First-principles data

scandium vanadium antimonide ScVSb (Cmcm, no. 63) / r²SCAN+rVV10 / volume: 21 A^3/atom
C2 Cs2 Mg1 O6 (R-3m, no. 166) / HSE06+D3 / calculated minimum direct energy gap: 6.01 eV / crystallographic density Dx: 4.16 g/cm^3 / energy relative to competing phases: 41 meV per atom
LiOs intermetallic (P-6m2, no. 187) / GGA-PBE / heat of formation: 0.2 eV atom⁻¹
F9 Pb1 Sb1 (R-3, no. 148) / HSE06 / calculated minimum direct energy gap: 3.60 eV
C1 K4 O4 (C2/c, no. 15) / HSE06 / calculated minimum direct energy gap: 4.35 eV
cesium ruthenium rhodium arsenide CsRu3RhAs4 (Pma2, no. 28) / r²SCAN+rVV10 / magnetic moment per atom: 0.0 Bohr magnetons per atom
ZrVAs (I4/mmm), (112) surface / r²SCAN+rVV10 / work function Φ: 4.0 eV
bismuth in silver at +1.5 GPa and 480 °C / PBEsol barriers and modes in the five-frequency model (remark: positive pressure is hydrostatic tension) / log base 10 of the solute diffusivity in square centimeters per second: -11.31